rev-vdW-DF2 gives the reaction between surface-bound Ta(NH2)I3 and one hydrogen adatom to give Ta(NH2)I2 and HI, both adsorbed, on the N-terminated (10-11) face of epsilon-phase TaN (remark: this method puts whole depositions too far uphill) an energy of reaction with all species adsorbed separately of 2.01 eV.
binary-encounter-Bethe (BEB) theory on G0W0 levels//ωB97X-D3(BJ) predicts that gaseous ScCl2Br (name: bromodichloroscandium) (remark: not checked against measurements) has a total electron-impact ionization cross section Q_ion(12 eV) of 0.196 Å², a total electron-impact ionization cross section Q_ion(15 eV) of 2.57 Å², a total electron-impact ionization cross section Q_ion(20 eV) of 6.32 Å², a total electron-impact ionization cross section Q_ion(30 eV) of 10.8 Å², a total electron-impact ionization cross section Q_ion(50 eV) of 14.0 Å² and a total electron-impact ionization cross section Q_ion(70 eV) of 14.4 Å².
RPBE on rescaled r²SCAN geometries predicts that He bound to the Ir vacancy in cubic intermetallic IrAl (Pm-3m, no. 221) (He neighbors: 8 Al + 6 Ir, incl. vacancy formation energy, μ(He) from He(g), μ(Ir) from elemental Ir) (remark: not checked against measurements; the real crystal is probably full of vacancies, unlike this ideal one) has a solution energy without ZPE correction of 2.25 eV and a solution energy including r2SCAN zero-point energy of 2.35 eV.
r²SCAN ΔSCF on r²SCAN+rVV10 geometries predicts that a surface Cu atom (bonded to 9 Cu, and to 2 C of the adsorbate; 0.2 Å above the adsorbate-free surface's top heavy atom) beside the adsorbed product of the step Et* → CH2=CH2* + H* (earlier: Et is adsorbed alone) on bare Cu(111) (coverage 1.14 per nm²) (remark: the product may have lower forms) has a Cu 2p3/2 binding energy (referenced to the Fermi level, calibrated to one measured line) of 933.00 eV, an EB(Cu 2p3/2) − EB(substrate Cu 2p3/2) of 0.19 eV, a Cu 2p3/2 XPS shift due to initial-state effects, measured from the substrate's own peak of 0.30 eV and a core-hole screening contribution to the Cu 2p3/2 BE shift relative to the substrate signal of -0.11 eV.
DD-PBE0 on HSE06 geometries gives As on Ga's site next to Ga on As's site in zinc-blende GaAs (F-43m) (charge -1, spin 1/2, about C3v symmetry, nucleus: Ga with 3 Ga at 2.39 Å and 1 As at 2.49 Å, part of the defect, 4.03 Å from the atom with the most spin) (remark: this charge is never the stable one; the isotropic part lacks core polarization) an A_iso(⁶⁹Ga) of -15.2 MHz and a b(⁶⁹Ga) (axial hf term, A∥ = a + 2b) of 9.49 MHz.
r²SCAN with semicore states gives a Zn atom (bonded to 5 O at 2.02 to 2.20 Å) in amorphous oxide with a metal composition of In:Ga:Zn = 1:2:1 (defect-free quenched configuration #6) (remark: such values missed their lab check; a learned potential made the glass; the sign means little, as η is near 1) a nuclear quadrupole coupling constant C_Q of ⁶⁷Zn of 8.7 MHz.
LAK on r²SCAN geometries gives an O atom (bonded to 2 Ga; 2.51 Å from the defect) at interstitial H (charge -1; as H on metal; nearest metals Ga at 1.6 Å, Ga at 2.5 Å, Ga at 2.9 Å, Ga at 3.0 Å and Ga at 3.2 Å) in amorphous Ga-Zn oxide (Ga:Zn = 2:1) (remark: such values missed their lab check; a learned potential made the glass; usually not the lowest form at this charge) a ¹⁷O quadrupolar coupling constant C_Q of -4.95 MHz.
LAK on r²SCAN geometries gives a Zn atom (bonded to 3 O and 1 H; to 4 O without the defect; 1.68 Å from the defect) at interstitial H (charge -1; as H on metal; nearest metals Ga at 1.7 Å, Zn at 1.7 Å, Ga at 2.6 Å, Zn at 2.9 Å and Zn at 3.3 Å) in a-GaZnO (Ga:Zn = 1:2) (remark: such values missed their lab check; a learned potential made the glass; usually not the lowest form at this charge) a nuclear quadrupole coupling constant C_Q of ⁶⁷Zn of -18.9 MHz.
transition-state theory on HSE06-D3(BJ)//r²SCAN+rVV10 predicts that the reaction C(CH3)3* → H* + CH2C(CH3)2(g) (β-hydride elimination; the group's β H atom goes to a surface Sb atom that is bonded to its site) at two bonded surface atoms (Ga-C(CH3)3 and bare Sb) on otherwise clean GaSb(110) surface (surface cell area 1.58 nm²) (remark: not checked against measurements; a lower path may exist) has a lg(k/s⁻¹), path start → TS, at 400 °C of 0.3, a lg(k/s⁻¹), path start → TS, at 550 °C of 2.7 and a lg(k/s⁻¹), path start → TS, at 700 °C of 4.3.
r²SCAN ΔSCF on r²SCAN+rVV10 geometries gives a C atom (in C5H7O2; bonded to H and 2 C) of reacted acetylacetone (enol) (split into C5H7O2 (on Al) and H (on O)) on bare a-Al2O3 (0.90 nm⁻² coverage) (remark: one small patch, and a learned potential made the glass; other products may be lower) a C 1s binding energy (referenced to the vacuum level of the adsorbate-free surface, calibrated to one measured line) of 290.55 eV.
binary-encounter-Bethe (BEB) theory on G0W0 levels//ωB97X-D3(BJ) gives gaseous GeOCl (name: chlorooxogermanium) (remark: not checked against measurements) a total electron-impact ionization cross section Q_ion(12 eV) of 0.128 Å², a total electron-impact ionization cross section Q_ion(15 eV) of 1.14 Å², a total electron-impact ionization cross section Q_ion(20 eV) of 3.07 Å², a total electron-impact ionization cross section Q_ion(30 eV) of 5.66 Å², a total electron-impact ionization cross section Q_ion(50 eV) of 7.75 Å² and a total electron-impact ionization cross section Q_ion(70 eV) of 8.16 Å².
r²SCAN on r²SCAN+rVV10 geometries gives an F atom (bonded to C; F-C 1.36 Å; one of 3 alike) of intact adsorbed hexafluoroacetylacetone (enol) on pristine monoclinic HfO2(001) (0.95 nm⁻² coverage) (remark: the surface is metastable, as it has a lower form; at best metastable, as a reacted form is lower; a bond of the surface opens) a ground-state Bader charge of F of -0.66 e, a Bader charge on core-ionised F, counting the hole's positive charge of 0.06 e, an increase in the adsorbate's Bader electron population with the core hole (an overestimate of the charge transfer) of 0.12 and a difference between the highest and lowest initial-state F 1s shifts of like atoms of 0.15 eV.